Calculated properties

reaction Mo(CH2CHCH2)Cp(CO)2* + O* → Mo(cyclo[CCHCHCHCH])(CH2CHCH2)(CO)2* + OH* on Mo(321) precovered with 10.8 O per nm², 1.67 nm² cell by harmonic transition-state theory on optB88-vdW//rev-vdW-DF2 (remark: the same calculation in rev-vdW-DF2 missed its lab check on clean surfaces' barriers; an adsorbed state may be short-lived; it may split as it lands; may be too fast, as any rise to the separated fragments isn't counted) => log10 of the forward reaction rate per site in s⁻¹ at unit coverages and 200 °C -7.4, log10 of the forward reaction rate per site in s⁻¹ at unit coverages and 300 °C -4.0, log10 of the forward reaction rate per site in s⁻¹ at unit coverages and 400 °C -1.5
polar orthorhombic (Pca21) Hf0.25Zr0.75O2 with Mg on 6.25% of the cation sites and compensating vacancies on 3.12% of the O sites, stress-free, one quasi-random Zr23Hf7Mg2O62 cell, lowest unconstrained path found for polarization reversal in 32 formula units by r²SCAN+rVV10 (remark: not checked against measurements) => polarization switching barrier 19.6 meV per formula unit
rutile TiO2 [P42/mnm], Re on Ti's site, net spin 3 μB at charge 0 and 4 μB at charge -1 by HISS + one-dimensional multiphonon theory with HSE06 coupling (remark: the spin is unsure; depends on the cell's size; from an extrapolated curve; such values missed their lab check badly, and real capture can be far faster) => electron capture cross-section σ_n at 300 K via direct multiphonon emission, defect charge q = 0 before capture 7.9e-16 cm²
α-cristobalite SiO2(101) surface with 4.9 single silanol groups per nm², band of the O-H stretch of weakly hydrogen-bonded OH bonded to Si (the higher in wavenumber of 2 such; 2 modes per cell) at the reacting site after the step O-H* + HfCp2Me2 → O-Hf(C5H5)2Me* + CH4, 1.6 nm² cell by GGA-PBEsol (remark: not checked against measurements; the product may have lower forms) => per-cell infrared absorption intensity for light polarized normal to the surface 58 km/mol
bare monoclinic-phase ZrO2 (001) substrate, Cl atom (bonded to 2 Zr of the surface) of reacted SiMe3Cl (split into C3H9Si (on O) and Cl (on Zr)), coverage 0.93 per nm² by r²SCAN ΔSCF on r²SCAN+rVV10 geometries (remark: not checked against measurements; the surface is metastable, as it has a lower form; other products may be lower) => Cl 2p3/2 XPS chemical shift from Cl bound to Si in gas-phase chlorotrimethylsilane (TMSCl) -1.22 eV, initial-state part of the Cl 2p3/2 shift (relative to Cl bonded to Si in gaseous SiMe3Cl) 0.42 eV, final-state (screening) part of the Cl 2p3/2 shift (relative to Cl bonded to Si in gaseous SiMe3Cl) -1.64 eV
an extra Ga atom in amorphous Ru72B28, relaxed from the largest voids, mean over sites by PBEsol on r²SCAN geometries (remark: the same calculation in r2SCAN missed its lab check; a learned potential made the glass; other atoms move most in some hops; single hops understate the barrier to diffusion) => migration barrier of the lowest-energy single hop, relative to its starting site 1.62 eV
[VO(C2O4)(H2O)3] in water, distorted octahedral, doublet, ligand bound by 2 carboxyl O; ligand, in any protonation state: oxalate by B3LYP-D4/C-PCM with no outer waters => O–H bond length of the H with the most positive partial charge 0.972 Å, E_ZPE 274.7 kJ mol⁻¹, coordination number of vanadium 6
gaseous NbCl5(py)⁺, doublet, cation of: pentachloro(pyridine)niobium by ωB97X-D3(BJ) => shortest distance from the central niobium atom to a ligand chlorine atom 2.227 Å, longest center-to-ligand Nb–Cl distance 2.449 Å, distance between the niobium and nitrogen atoms 2.316 Å, smallest ∠(Cl–Nb–Cl) 62 °, maximum Cl–Nb–Cl valence angle 155 °, smallest Cl–Nb–N valence angle 80 °
gas-phase ligand-exchange reaction TaI5 + SiCl4 → TaClI4 + SiCl3I by PW6B95-D3(BJ)//ωB97X-D3(BJ) (remark: not checked against measurements) => activation enthalpy ΔH‡ at 298 K for the singlet pathway from isolated reactants 77.0 kJ mol⁻¹
La_Hf–V_O complex at the 180° (100) domain wall in orthorhombic Pca2_1 HfO2, with the tetragonal pattern reversed and the polar layers in register, charge +1, defect at (0, 0, 0) and (-0.25, -0.25, 0.25) of the non-polar parent's cell, 3-fold O site, one defect per 51 Å² of wall, wall moving with oxygen crossing the cation plane by HSE06 on r²SCAN+rVV10 geometries (remark: not checked against measurements; the wall slides freely from some places; a well on the path isn't counted; uncorrected for its images' field, which can attract the wall) => ΔE_barrier for the DW to pass the defect, overall, easier direction 1.283 eV, ΔE_barrier for the DW to pass the defect, overall, harder direction 1.407 eV
aqueous Si–N bond cleavage in SiF3-NHSi(OH)3 (Si3N4 cluster model) by H2O with the assistance of H3PO4, 3 further explicit waters, etchant at 1 mol/L, associative path by r²SCAN-D4/SMD//B3LYP-D4 (remark: this method missed its lab check; in ωB97M-V/SMD it lies below a neighboring minimum, so is no barrier from that side) => Gibbs free energy of the fourth transition state (H transfer) relative to the separated reactants at 25 °C -38.6 kJ mol⁻¹, ΔG‡ of TS5 measured from the separated reactants (2 H transfers, 25 °C) 5.8 kJ mol⁻¹
BN [F-43m], C on B's site next to Si on B's site, charge 0, Cs symmetry by RPBE at r²SCAN's lattice => average C–N bond length over 3 bonds to the defect C 1.498 Å, average Si–N bond length over 3 bonds to the defect Si 1.700 Å
polar orthorhombic HfO2 doped with 3.12% Sr (cation-site basis) with both compensating (1.56%) and uncompensated (3.12%) vacancies on the O sites, stress-free, one quasi-random Hf31SrO61 cell by r²SCAN (remark: not checked against measurements) => K_VRH 204 GPa, modulus of rigidity (Hill average) 105 GPa
anatase TiO2:Sc,P (1 Sc and 1 P at Ti sites, 16-formula-unit cell), lowest arrangement found, stress-free, space group P1, the ideal anatase cell's axes a ≤ b by GGA-PBEsol (remark: not checked against measurements; includes local shifts around the defects) => average a-axis polar displacement of titanium atoms 0.001 Å, avg. Ti polar shift ∥ b 0.005 Å, average polar displacement of Ti along c 0.006 Å
hydroxylated hexagonal La2O3(0001) surface at a coverage of 10.0 OH nm⁻², C atom (bonded to O and 2 C, and to O of the surface) of intact adsorbed hexafluoroacetylacetone (enol), coverage 0.83 per nm² by r²SCAN ΔSCF on r²SCAN+rVV10 geometries (remark: not checked against measurements; one of several forms of this termination; the surface is metastable, as it has a lower form; a bond of the surface opens) => initial-state part of the C 1s shift (relative to C bonded to O and 2 C in gaseous Hhfac, 1.23, 1.43 and 1.54 Å from its heavy neighbours) -1.38 eV
tellurium-doped Si3Ge (P-4m2) containing 3.8×10²⁰ cm⁻³ of substitutional Te_Si (1.04% of that sublattice), ordered alloy, periodic array of neutral dopants, site beside 2 Si and 2 Ge, at the undoped r2SCAN lattice, site symmetry mm2, no spin-orbit coupling by TASK on r²SCAN geometries (remark: not checked against measurements; another form is close in energy, and other methods may prefer it) => Fermi level relative to the conduction band minimum in the rigid-band model of the undoped host with the same number of electrons 0.456 eV, density of states at the Fermi energy for a rigid-band model of the pristine host with equal electron density 4e+21 per eV per cm³